Compound	Symmetry	System	Method	Remark	Result
Ru3CuAl8	#71	(0 1 0)-oriented surface, 8.3 Å thick film	DFT-HSE06	-	DOS within ~0.2 eV of EF 0.138 states/eV per atom
NiCuAl4	#164	(10-10)-oriented surface, 7.3 Å thick film	DFT-r2SCAN	-	DOS within ~0.2 eV of EF 0.393 states/eV per atom
Ag3CuIn3	#194	(0001)-oriented surface, 11.2 Å thick film	rev-vdW-DF2	-	DOS within ~0.2 eV of EF 0.390 states/eV per atom
Pd3Ge	Pnma	(010) surface, 7.8 Å film	DFT-HSE06	-	DOS within ~0.2 eV of EF 0.330 states/eV per atom
gold(II) fluoride (AuF2)	#64	two-dimensional crystal, layer count 2	HSE06+D3(BJ)	doubtful: the k-mesh, or the interpolation on it, may be too coarse	DOS within ~0.2 eV of EF 0.258 states/eV per atom
Hf3C2	#166	(11-20)-oriented surface, 6.5 Å thick film	DFT-PBEsol	-	DOS within ~0.2 eV of EF 0.737 states/eV per atom
Ni3AuZn2	#123	(1 1 0)-oriented surface, 5.9 Å thick film	vdW-DF-cx	-	DOS within ~0.2 eV of EF 0.641 states/eV per atom
TiW2	#139	(1 1 0)-oriented surface, 11.1 Å thick film	HSE12s	-	DOS within ~0.2 eV of EF 0.702 states/eV per atom
Ba5Ca	#38	(0 1 0)-oriented surface, 6.4 Å thick film	r2SCAN+SOC	doubtful: the cells may differ in a second way, such as a distortion that only some of them made, so their differences needn't come from the stated change	DOS within ~0.2 eV of EF 1.706 states/eV per atom
LaIrSn3	-	slab model of the (100) surface, approximately 10 Å thick, indexed in the unit cell of the ordered structure	DFT-HSE06	-	DOS within ~0.2 eV of EF 0.376 states/eV per atom
Nb2WMo2S10	#8	two-dimensional crystal, 1 monolayer	r2SCAN+D3(BJ)-ATM	-	DOS within ~0.2 eV of EF 0.322 states/eV per atom
BaPtIn3	#129	(1 0 0)-oriented surface, 9.6 Å thick film	HSE12s	-	DOS within ~0.2 eV of EF 0.514 states/eV per atom
TaMnGe	#189	(10-10)-oriented surface, 22.2 Å thick film	DFT-r2SCAN	-	DOS within ~0.2 eV of EF 0.489 states/eV per atom; electron spin polarization in an energy window around EF 3.26 %; largest local spin magnetic moment μ_spin 3.909 μ_B
Sc4AsS3	#139	(1 0 0)-oriented surface, 5.2 Å thick film	DFT-r2SCAN	doubtful	DOS within ~0.2 eV of EF 0.509 states/eV per atom
RhPdZnGa	#216	-	DFT-PBEsol	-	DOS within ~0.2 eV of EF 0.469 states/eV per atom; ⟨vF⟩ 5.094 10⁵ m/s
NbTi2SnS8	#5	two-dimensional crystal, 1 monolayer	rVV10	-	DOS within ~0.2 eV of EF 0.322 states/eV per atom
ScHCl	#166	two-dimensional crystal, layer count 2	r2SCAN+D3(BJ)	-	DOS within ~0.2 eV of EF 0.197 states/eV per atom
platinum ditelluride (PtTe2)	#186	two-dimensional crystal, layer count 2	SG4	-	DOS within ~0.2 eV of EF 0.337 states/eV per atom
Ir2MnTe6	-	slab model of the (010) surface, approximately 8 Å thick, indexed in the unit cell of the ordered structure	BEEF-vdW	-	DOS within ~0.2 eV of EF 0.548 states/eV per atom; electron spin polarization in an energy window around EF 3.18 %; largest local spin magnetic moment μ_spin 3.273 μ_B
HfTaMn2	#123	(1 1 0)-oriented surface, 8.7 Å thick film	BEEF-vdW	-	DOS within ~0.2 eV of EF 0.940 states/eV per atom; electron spin polarization in an energy window around EF -42.71 %; largest local spin magnetic moment μ_spin 1.891 μ_B
ordered Sr0.5Ca0.5Ga	#38	(0 1 0)-oriented surface, 8.5 Å thick film	HSE12	-	DOS within ~0.2 eV of EF 0.385 states/eV per atom
BaBi3	#221	(1 1 1)-oriented surface, 11.7 Å thick film	r2SCAN+rVV10	-	DOS within ~0.2 eV of EF 0.544 states/eV per atom
Ag8Cu	#2	(0 0 1)-oriented surface, 12.2 Å thick film	r2SCAN+D3(BJ)-ATM	-	DOS within ~0.2 eV of EF 0.261 states/eV per atom
NbWSnS6	Cm	sheet, 2 layers	optB86b-vdW	-	DOS within ~0.2 eV of EF 0.389 states/eV per atom